Calculated properties

Calculations on one H2 molecule in amorphous Al2O3 (at one cell's lowest site, centred 2.61 Å from the nearest atom of the undisturbed glass, closest contact H to O 2.32 Å) with r2SCAN on r2SCAN+rVV10 geometries (remark: not checked against measurements; a learned potential made the glass) yield a solution energy (from the free gas, negative if bound) of 0.13 eV.
With HSE06, we obtain for Ta at an interstitial site (Ta_i) in monoclinic HfO2 (spin-polarized, total moment 0 μB at charge state +1 and 1 μB at charge state 0) (remark: such energies were too low in their lab check) a vertical photoionization energy (electron release from charge 0) of 1.91 eV.
Calculations on CH4 adsorbed on Si0.5Ge0.5(100)-(2×1), with one H on each dimer atom (coverage 0.82 per nm², intact) with HSE06-D3//r2SCAN+rVV10 (remark: not checked against measurements; one random arrangement of the alloy) yield an adsorption energy (negative if bound) of -0.18 eV.
With optB88-vdW//rev-vdW-DF2, we obtain for the dissociation of adsorbed IrF into adsorbed Ir and F on Ir(111) with 16.5 preadsorbed Si atoms per nm² (surface cell area 1.03 nm²) (remark: the same calculation in rev-vdW-DF2 missed its lab check on clean surfaces' barriers; the surface itself rearranges; the layer has a lower arrangement that the search missed; the barrier may be far too high, as the path may not begin at the reactant's lowest pose; counts from the reactant's rearranged layer; the top may be too high, as its layer is in a higher form than the reactant's; the layer is metastable) a reverse activation barrier from the separately adsorbed products of 2.21 eV.
With r2SCAN-D4/SMD//B3LYP-D4 with 12 explicit outer waters, we obtain for the aqueous complexation reaction [InCl2(H2O)4]⁺ + Cl⁻ = [InCl3(H2O)3]⁰ + H2O (remark: the same calculation in ωB97M-V/SMD missed its lab check; the method's mean absolute error on like measurements is 1.9 log units) a log10 of the binding constant at 25 °C of -4.7.
Calculations on interstitial Cl in RuAl (Pm-3m) with RPBE (remark: not checked against measurements; may not be converged with the cell's size) yield a formation energy relative to that of Cl's most stable site (extreme Ru-rich limit, where a native defect costs no energy) of 1.89 eV, a formation energy relative to that of Cl's most stable site (extreme Al-rich limit, where a native defect costs no energy) of 2.48 eV and a formation energy relative to that of Cl's most stable site (chemical potentials midway between their two extremes) of 1.96 eV.
Calculations on a complex of an Al-for-Zn substitution and an O-site vacancy (Al_Zn–V_O) in ZnGaInO4 (P2/m) (cation-ordered cell, O site with 3 In + 1 Zn neighbours and average bond length 2.12 Å, M = 0 μB at charge +3, M = 1 μB at charge +2) with DD-r2SCAN (remark: one charge is never the lowest (negative U); the pair isn't bound at some charges; such values missed their lab check) yield a relaxation energy (charge +3, from the geometry of charge +2) of 1.06 eV, a Huang Rhys factor (charge +3, from the geometry of charge +2) of 40, an effective phonon energy (charge +3, along the +3/+2 configuration coordinate) of 22 meV, an effective phonon energy (charge +2, along the +3/+2 configuration coordinate) of 21 meV and an emission width at 0 K (hole capture at charge +2) of 0.45 eV.
With PBEsol, we obtain for Hf0.5Zr0.5O2:Ce (Pca2₁, Ce on 6.25% of cation sites) (film orientation (001), biaxial strain -2%, one Hf15Zr15Ce2O64 SQS, switching path: uniform, via Pbcm, oxygen through the cation planes) (remark: not checked against measurements) a switching barrier of 127.5 meV per formula unit, an energy of the reversed state relative to the start, with the dopants left in place of -0.2 meV per formula unit and a spontaneous polarization (half the charge switched along c) of 67.9 μC/cm².